crystal & case & theory & remark & transition-state energy (relative to the separated reactants) [eV] & activation barrier (from the adsorbed state) [eV] & shift of the transition-state energy by the inhibitor (inhibited less uninhibited surface, each at its best site) [eV] & reaction energy (from the separated reactants to the adsorbed products) [eV] \\
\hline
OH-terminated amorphous SiO$_{2}$ (4.1 OH nm⁻²) & reaction O-H* + RuO4 → O-RuO3(OH)* at a full inhibitor layer of 2,2,6,6-tetramethyl-3,5-heptanedione (enol) (bound by Hthd + OH* → C11H19O2* + H2O; 1.4 per nm²), lateral cell area: 1.45 nm² & r2SCAN+rVV10 & not checked against measurements; one patch of a glass that a learned potential made; the reference layer relaxed to a lower form; the slab has a lower form & 0.98 & 1.49 & 0.34 & 0.57 \\